{"compound": "amorphous indium gallium oxide with an atomic In:Ga ratio of 1:2", "system": "O atom (bonded to 1 In and 2 Ga; 2.47 Å from the defect) at an O vacancy (charge +2; the missing O was bonded to 2 In and 2 Ga; nearest metals Ga at 2.3 Å, In at 2.4 Å, Ga at 2.4 Å, In at 2.4 Å and Ga at 3.3 Å)", "method": "HSE06 on r2SCAN geometries", "remark": "such values missed their lab check; a learned potential made the glass", "¹⁷O quadrupole coupling constant (C_Q) [MHz]": 5.65}
{"compound": "amorphous gallium zinc oxide with an atomic Ga:Zn ratio of 1:5", "system": "O atom (bonded to 4 Zn; 2.88 Å from the defect) at an O vacancy with one H 2.4 Å away (charge -1; as H on metal; the missing O was bonded to 4 Zn; the metals nearest to the vacant site are Zn at 1.6 Å, Zn at 1.6 Å, Zn at 1.8 Å, Zn at 2.3 Å and Zn at 3.2 Å)", "method": "DFT-r2SCAN", "remark": "such values missed their lab check; a learned potential made the glass; the structure isn't a minimum in HSE06; it may ionize in a larger cell; metals trap two of the electrons, and in HSE06 such forms are almost never as stable as charge +1", "¹⁷O quadrupole coupling constant (C_Q) [MHz]": -2.07, "quadrupolar asymmetry parameter η_Q": 0.76}
{"compound": "amorphous indium zinc oxide with an atomic In:Zn ratio of 2:1", "system": "O atom (bonded to 3 In and 1 Zn at 1.98 to 2.34 Å), non-defective cell, melt-quench realization 3", "method": "r2SCAN with semicore states", "remark": "such values missed their lab check; a learned potential made the glass", "¹⁷O quadrupole coupling constant (C_Q) [MHz]": -1.90}
{"compound": "amorphous indium gallium oxide with an atomic In:Ga ratio of 2:1", "system": "O atom (bonded to 1 In and 2 Ga; 2.67 Å from the defect) at interstitial H (charge +1; as a hydroxyl; nearest metals In at 2.3 Å, In at 2.6 Å, In at 2.7 Å, In at 2.7 Å and Ga at 3.0 Å)", "method": "LAK on r2SCAN geometries", "remark": "such values missed their lab check; a learned potential made the glass", "¹⁷O quadrupole coupling constant (C_Q) [MHz]": 5.26}
{"compound": "amorphous Ga-Zn oxide (Ga:Zn = 2:1)", "system": "O atom (bonded to 3 Ga and 1 Zn; 3.79 Å from the defect) at interstitial H (charge +1; as a hydroxyl; nearest metals Ga at 2.3 Å, Zn at 2.6 Å, Zn at 2.6 Å, Ga at 3.1 Å and Zn at 3.1 Å)", "method": "HSE06 on r2SCAN geometries", "remark": "such values missed their lab check; a learned potential made the glass; the sign means little, as η is near 1", "¹⁷O quadrupole coupling constant (C_Q) [MHz]": 2.58}
{"compound": "amorphous In-Ga-Zn oxide (In:Ga:Zn = 2:3:1)", "system": "O atom (bonded to 2 Ga and 1 Zn; 3.71 Å from the defect) at interstitial H (charge -1; as H on metal; nearest metals In at 1.7 Å, Zn at 2.7 Å, Zn at 2.9 Å, Ga at 3.3 Å and Ga at 3.8 Å)", "method": "DFT-r2SCAN", "remark": "such values missed their lab check; a learned potential made the glass; usually not the lowest form at this charge; includes a lasting rearrangement of the glass; the sign means little, as η is near 1", "¹⁷O quadrupole coupling constant (C_Q) [MHz]": 5.37, "quadrupolar asymmetry parameter η_Q": 0.93}
{"compound": "amorphous InGaZnO₄ generated with a cooling rate of 3 K/ps", "system": "O atom (bonded to 1 In, 1 Ga and 1 Zn; to 1 In, 2 Ga and 1 Zn without the defect; 1.82 Å from the defect) at interstitial H (charge +1; as a hydroxyl; nearest metals Ga at 2.3 Å, Ga at 2.6 Å, In at 2.8 Å, Zn at 2.9 Å and In at 3.0 Å)", "method": "DFT-r2SCAN", "remark": "such values missed their lab check; a learned potential made the glass; includes a lasting rearrangement of the glass", "¹⁷O quadrupole coupling constant (C_Q) [MHz]": -3.09, "quadrupolar asymmetry parameter η_Q": 0.61}
{"compound": "amorphous multicomponent oxide with In, Ga and Zn cations in a mole ratio of 5:1:6", "system": "O atom (bonded to 1 In and 3 Zn at 1.91 to 2.05 Å), non-defective cell, melt-quench realization 7", "method": "r2SCAN with semicore states", "remark": "such values missed their lab check; a learned potential made the glass", "¹⁷O quadrupole coupling constant (C_Q) [MHz]": -2.97}
{"compound": "amorphous multicomponent oxide with In, Ga and Zn cations in a mole ratio of 4:1:1", "system": "O atom (bonded to 3 In and 1 Zn at 2.04 to 2.38 Å), non-defective cell, melt-quench realization 6", "method": "LAK on r2SCAN geometries", "remark": "such values missed their lab check; a learned potential made the glass", "¹⁷O quadrupole coupling constant (C_Q) [MHz]": -1.41}
{"compound": "amorphous In-Ga-Zn oxide (In:Ga:Zn = 4:2:3)", "system": "O atom (bonded to 3 In; 2.72 Å from the defect) at interstitial H (charge -1; as a hydroxyl; nearest metals Zn at 2.4 Å, In at 2.7 Å, In at 2.8 Å, In at 2.8 Å and Ga at 3.4 Å)", "method": "DFT-r2SCAN", "remark": "such values missed their lab check; a learned potential made the glass; it may ionize in a larger cell; metals trap two of the electrons, and in HSE06 such forms are almost never as stable as charge +1; includes a lasting rearrangement of the glass", "¹⁷O quadrupole coupling constant (C_Q) [MHz]": 6.11, "quadrupolar asymmetry parameter η_Q": 0.48}
{"compound": "amorphous multicomponent oxide with In, Ga and Zn cations in a mole ratio of 5:1:3", "system": "O atom (bonded to 2 In and 2 Zn; 3.49 Å from the defect) at an O vacancy holding one H (charge -1; as H on metal; the missing O was bonded to 4 In; nearest metals In at 1.8 Å, In at 1.9 Å, In at 2.1 Å, In at 2.8 Å and Ga at 3.7 Å)", "method": "HSE06 on r2SCAN geometries", "remark": "such values missed their lab check; a learned potential made the glass; it may ionize in a larger cell; metals trap two of the electrons, and in HSE06 such forms are almost never as stable as charge +1", "¹⁷O quadrupole coupling constant (C_Q) [MHz]": -1.43}
{"compound": "Ga₂O₃ (amorphous)", "system": "O atom (bonded to 3 Ga at 1.84 to 2.17 Å), non-defective cell, melt-quench realization 8", "method": "LAK on r2SCAN geometries", "remark": "such values missed their lab check; a learned potential made the glass", "¹⁷O quadrupole coupling constant (C_Q) [MHz]": 4.83}
{"compound": "amorphous indium zinc oxide with an atomic In:Zn ratio of 1:1", "system": "O atom (bonded to 3 In and 1 Zn; 2.54 Å from the defect) at an O vacancy holding two H (charge +2; as one H on metal and a hydroxyl; the missing O was bonded to 3 In and 1 Zn; nearest metals Zn at 1.8 Å, In at 2.2 Å, In at 2.3 Å, In at 2.8 Å and In at 3.0 Å)", "method": "LAK on r2SCAN geometries", "remark": "such values missed their lab check; a learned potential made the glass; the sign means little, as η is near 1", "¹⁷O quadrupole coupling constant (C_Q) [MHz]": 1.54}
{"compound": "amorphous multicomponent oxide with In, Ga and Zn cations in a mole ratio of 3:2:1", "system": "O atom (bonded to 2 In and 2 Ga at 1.85 to 2.42 Å), non-defective cell, melt-quench realization 6", "method": "r2SCAN with semicore states", "remark": "such values missed their lab check; a learned potential made the glass", "¹⁷O quadrupole coupling constant (C_Q) [MHz]": 3.87}
{"compound": "amorphous indium gallium oxide with an atomic In:Ga ratio of 3:1", "system": "O atom (bonded to 4 In; 3.26 Å from the defect) at an O vacancy (charge 0; the missing O was bonded to 4 In; nearest metals In at 1.5 Å, In at 2.2 Å, In at 2.2 Å, In at 2.5 Å and In at 3.7 Å)", "method": "LAK on r2SCAN geometries", "remark": "such values missed their lab check; a learned potential made the glass; the sign means little, as η is near 1", "¹⁷O quadrupole coupling constant (C_Q) [MHz]": -1.67}
{"compound": "amorphous In-Zn oxide (In:Zn = 5:1)", "system": "O atom (bonded to 2 In and 2 Zn; 2.70 Å from the defect) at interstitial H (charge -1; as a hydroxyl; nearest metals Zn at 2.5 Å, Zn at 2.6 Å, In at 2.7 Å, In at 2.7 Å and In at 2.8 Å)", "method": "HSE06 on r2SCAN geometries", "remark": "such values missed their lab check; a learned potential made the glass; it may ionize in a larger cell; metals trap two of the electrons, and in HSE06 such forms are almost never as stable as charge +1", "¹⁷O quadrupole coupling constant (C_Q) [MHz]": -1.74}
{"compound": "amorphous multicomponent oxide with In, Ga and Zn cations in a mole ratio of 2:1:2", "system": "O atom (bonded to 2 In, 1 Ga and 1 Zn; 2.69 Å from the defect) at interstitial H (charge -1; as a hydroxyl; nearest metals In at 2.7 Å, Zn at 2.7 Å, Zn at 2.7 Å, Ga at 2.9 Å and Zn at 3.0 Å)", "method": "LAK on r2SCAN geometries", "remark": "such values missed their lab check; a learned potential made the glass; metals trap two of the electrons, and in HSE06 such forms are almost never as stable as charge +1; includes a lasting rearrangement of the glass", "¹⁷O quadrupole coupling constant (C_Q) [MHz]": 2.22}
{"compound": "amorphous In2O3", "system": "O atom (bonded to 4 In; 3.57 Å from the defect) at an O vacancy (charge 0; the missing O was bonded to 4 In; nearest metals In at 2.0 Å, In at 2.1 Å, In at 2.3 Å, In at 2.8 Å and In at 3.4 Å)", "method": "HSE06 on r2SCAN geometries", "remark": "such values missed their lab check; a learned potential made the glass; the structure isn't a minimum in HSE06; it may ionize in a larger cell", "¹⁷O quadrupole coupling constant (C_Q) [MHz]": -1.83}
{"compound": "amorphous multicomponent oxide with In, Ga and Zn cations in a mole ratio of 3:1:2", "system": "O atom (bonded to 1 In and 2 Ga; 2.30 Å from the defect) at interstitial H (charge -1; as a hydroxyl; nearest metals Zn at 2.4 Å, Zn at 2.5 Å, Ga at 2.9 Å, Ga at 3.2 Å and In at 3.3 Å)", "method": "DFT-r2SCAN", "remark": "such values missed their lab check; a learned potential made the glass; it may ionize in a larger cell; metals trap two of the electrons, and in HSE06 such forms are almost never as stable as charge +1; includes a lasting rearrangement of the glass", "¹⁷O quadrupole coupling constant (C_Q) [MHz]": 4.48, "quadrupolar asymmetry parameter η_Q": 0.66}
{"compound": "amorphous In-Ga oxide (In:Ga = 1:5)", "system": "O atom (bonded to 3 Ga; 2.35 Å from the defect) at interstitial H (charge -1; as a hydroxyl; nearest metals Ga at 2.6 Å, Ga at 2.7 Å, Ga at 2.8 Å, Ga at 2.9 Å and Ga at 3.0 Å)", "method": "DFT-r2SCAN", "remark": "such values missed their lab check; a learned potential made the glass; metals trap two of the electrons, and in HSE06 such forms are almost never as stable as charge +1; includes a lasting rearrangement of the glass", "¹⁷O quadrupole coupling constant (C_Q) [MHz]": 3.86, "quadrupolar asymmetry parameter η_Q": 0.36}
{"compound": "amorphous In-Ga-Zn oxide (In:Ga:Zn = 1:4:1)", "system": "O atom (bonded to 3 Ga; 2.00 Å from the defect) at an O vacancy holding one H (charge -1; as H on metal; the missing O was bonded to 3 Ga; nearest metals Ga at 1.5 Å, Ga at 2.1 Å, Ga at 2.4 Å, Ga at 3.7 Å and Ga at 3.8 Å)", "method": "DFT-r2SCAN", "remark": "such values missed their lab check; a learned potential made the glass; metals trap two of the electrons, and in HSE06 such forms are almost never as stable as charge +1", "¹⁷O quadrupole coupling constant (C_Q) [MHz]": 5.81, "quadrupolar asymmetry parameter η_Q": 0.22}
{"compound": "amorphous In-Ga-Zn oxide (In:Ga:Zn = 2:1:3)", "system": "O atom (bonded to 1 In, 1 Ga and 1 Zn; 3.21 Å from the defect) at an O vacancy holding one H (charge -1; as H on metal; the missing O was bonded to 1 Ga and 3 Zn; nearest metals Ga at 1.8 Å, Zn at 1.9 Å, Zn at 2.5 Å, Zn at 2.9 Å and Zn at 3.3 Å)", "method": "HSE06 on r2SCAN geometries", "remark": "such values missed their lab check; a learned potential made the glass; it may ionize in a larger cell; metals trap two of the electrons, and in HSE06 such forms are almost never as stable as charge +1", "¹⁷O quadrupole coupling constant (C_Q) [MHz]": 5.41}
{"compound": "amorphous multicomponent oxide with In, Ga and Zn cations in a mole ratio of 10:1:1", "system": "O atom (bonded to 4 In at 2.16 to 2.58 Å), non-defective cell, melt-quench realization 6", "method": "r2SCAN with semicore states", "remark": "such values missed their lab check; a learned potential made the glass", "¹⁷O quadrupole coupling constant (C_Q) [MHz]": 3.37}
{"compound": "amorphous gallium zinc oxide with an atomic Ga:Zn ratio of 1:2", "system": "O atom (bonded to 2 Ga and 1 Zn; 3.73 Å from the defect) at interstitial H (charge +1; as a hydroxyl; nearest metals Ga at 2.3 Å, Zn at 2.4 Å, Ga at 2.4 Å, Ga at 2.6 Å and Zn at 2.7 Å)", "method": "LAK on r2SCAN geometries", "remark": "such values missed their lab check; a learned potential made the glass", "¹⁷O quadrupole coupling constant (C_Q) [MHz]": 5.33}
{"compound": "amorphous In-Zn oxide (In:Zn = 1:2)", "system": "O atom (bonded to 4 Zn; 3.98 Å from the defect) at interstitial H (charge -1; as H on metal; nearest metals Zn at 1.6 Å, In at 2.2 Å, Zn at 2.4 Å, Zn at 3.1 Å and In at 3.3 Å)", "method": "LAK on r2SCAN geometries", "remark": "such values missed their lab check; a learned potential made the glass; usually not the lowest form at this charge; the sign means little, as η is near 1", "¹⁷O quadrupole coupling constant (C_Q) [MHz]": 1.73}
{"compound": "amorphous indium zinc oxide with an atomic In:Zn ratio of 1:3", "system": "O atom (bonded to 1 In and 3 Zn; 3.25 Å from the defect) at an O vacancy holding one H (charge +1; as H on metal; the missing O was bonded to 4 Zn; nearest metals Zn at 1.9 Å, Zn at 2.0 Å, Zn at 2.0 Å, Zn at 3.0 Å and Zn at 3.5 Å)", "method": "HSE06 on r2SCAN geometries", "remark": "such values missed their lab check; a learned potential made the glass; the sign means little, as η is near 1", "¹⁷O quadrupole coupling constant (C_Q) [MHz]": 1.52}
{"compound": "amorphous multicomponent oxide with In, Ga and Zn cations in a mole ratio of 2:1:1", "system": "O atom (bonded to 3 In and 1 Ga; 3.44 Å from the defect) at an O vacancy with one H 2.6 Å away (charge -1; as H on metal; the missing O was bonded to 1 In, 1 Ga and 2 Zn; the metals nearest to the vacant site are Ga at 1.6 Å, In at 1.7 Å, Zn at 2.2 Å, Zn at 2.3 Å and Zn at 3.6 Å)", "method": "LAK on r2SCAN geometries", "remark": "such values missed their lab check; a learned potential made the glass; metals trap two of the electrons, and in HSE06 such forms are almost never as stable as charge +1", "¹⁷O quadrupole coupling constant (C_Q) [MHz]": -2.49}
{"compound": "amorphous In-Ga-Zn oxide (In:Ga:Zn = 1:1:4)", "system": "O atom (bonded to 1 Ga and 3 Zn at 1.90 to 2.25 Å), defect-free, quenched sample 5", "method": "LAK on r2SCAN geometries", "remark": "such values missed their lab check; a learned potential made the glass; the sign means little, as η is near 1", "¹⁷O quadrupole coupling constant (C_Q) [MHz]": -2.70}
{"compound": "amorphous indium zinc oxide with an atomic In:Zn ratio of 1:5", "system": "O atom (bonded to 1 In and 3 Zn; 2.74 Å from the defect) at interstitial H (charge -1; as a hydroxyl; nearest metals Zn at 2.3 Å, Zn at 2.3 Å, Zn at 2.5 Å, Zn at 2.5 Å and In at 2.6 Å)", "method": "LAK on r2SCAN geometries", "remark": "such values missed their lab check; a learned potential made the glass; it may ionize in a larger cell; metals trap two of the electrons, and in HSE06 such forms are almost never as stable as charge +1; the sign means little, as η is near 1", "¹⁷O quadrupole coupling constant (C_Q) [MHz]": -2.80}
{"compound": "amorphous In-Ga-Zn oxide (In:Ga:Zn = 1:1:2)", "system": "O atom (bonded to 1 In, 2 Ga and 1 Zn; 3.21 Å from the defect) at an O vacancy (charge 0; the missing O was bonded to 1 In and 2 Zn; nearest metals Zn at 1.6 Å, Zn at 1.6 Å, In at 2.1 Å, Zn at 2.8 Å and In at 3.0 Å)", "method": "HSE06 on r2SCAN geometries", "remark": "such values missed their lab check; a learned potential made the glass", "¹⁷O quadrupole coupling constant (C_Q) [MHz]": 2.06}
{"compound": "amorphous In-Ga-Zn oxide (In:Ga:Zn = 3:1:1)", "system": "O atom (bonded to 1 In, 1 Ga and 1 Zn; to 2 In, 1 Ga and 1 Zn without the defect; 3.05 Å from the defect) at an O vacancy (charge 0; the missing O was bonded to 2 In and 1 Ga; nearest metals In at 1.4 Å, Ga at 1.8 Å, In at 2.9 Å, In at 3.3 Å and Zn at 3.5 Å)", "method": "HSE06 on r2SCAN geometries", "remark": "such values missed their lab check; a learned potential made the glass; includes a lasting rearrangement of the glass", "¹⁷O quadrupole coupling constant (C_Q) [MHz]": 5.96}
{"compound": "amorphous gallium zinc oxide with an atomic Ga:Zn ratio of 1:1", "system": "O atom (bonded to 2 Ga and 1 Zn; to 1 Ga and 2 Zn without the defect; 3.74 Å from the defect) at interstitial H (charge -1; as a hydroxyl; nearest metals Zn at 2.4 Å, Ga at 2.5 Å, Ga at 2.6 Å, Zn at 2.7 Å and Ga at 3.0 Å)", "method": "DFT-r2SCAN", "remark": "such values missed their lab check; a learned potential made the glass; metals trap two of the electrons; includes a lasting rearrangement of the glass", "¹⁷O quadrupole coupling constant (C_Q) [MHz]": 3.25, "quadrupolar asymmetry parameter η_Q": 0.58}